Calculated properties

At the DFT (r2SCAN) level, orthorhombic Au3Mo (Pmmn) (remark: doubtful) shows a reflectance at 589 nm of 50.34 %, an index of refraction n for 589 nm light of 3.471, a 589 nm extinction coefficient of 2.823, an index of refraction n for 193 nm light of 1.441 and a 193 nm extinction coefficient of 2.202.
According to HSE06+BSE, tetragonal AlKSe2 (I4/mcm) (biaxially strained by +2.4% in the (001) plane) has a reflectance at 589 nm of 16.94 % and an index of refraction n for 589 nm light of 2.399.
According to DFT (r2SCAN), monoclinic Tl4Sc2InLuSe8 (C2/m) (1 GPa) has a reflectance at 589 nm of 31.73 %, an index of refraction n for 589 nm light of 3.565, a 589 nm extinction coefficient of 0.213, an index of refraction n for 193 nm light of 1.193 and a 193 nm extinction coefficient of 2.083.
At the v2-sregTM level, orthorhombic Co5Ta3 (Cmmm) shows a reflectance at 589 nm of 58.14 %, an index of refraction n for 589 nm light of 4.470, a 589 nm extinction coefficient of 3.576, an index of refraction n for 193 nm light of 1.124 and a 193 nm extinction coefficient of 2.737.
At the DFT-PBEsol level, orthorhombic InAu3Sb2 (Cmcm) (under uniaxial strain of +2% in the [100] direction) shows a reflectance at 589 nm of 77.39 %, an index of refraction n for 589 nm light of 1.792, a 589 nm extinction coefficient of 4.890 and a 193 nm extinction coefficient of 1.837.
At the DFT (r2SCAN) level, hexagonal Zr4HgC2Bi (P-6m2) shows a reflectance at 589 nm of 53.90 %, an index of refraction n for 589 nm light of 2.422, a 589 nm extinction coefficient of 3.050, an index of refraction n for 193 nm light of 1.829 and a 193 nm extinction coefficient of 2.158.
According to DFT (r2SCAN), hexagonal Nb3V3Ge2Si (P-62m) has a reflectance at 589 nm of 59.05 %, an index of refraction n for 589 nm light of 4.294, a 589 nm extinction coefficient of 3.731, an index of refraction n for 193 nm light of 2.094 and a 193 nm extinction coefficient of 2.259.
According to DFT-PBEsol, orthorhombic Al3Ga3N5P (Pmm2) has a reflectance at 589 nm of 18.99 %, an index of refraction n for 589 nm light of 2.540, a 589 nm extinction coefficient of 0.103, an index of refraction n for 193 nm light of 2.481 and a 193 nm extinction coefficient of 1.957.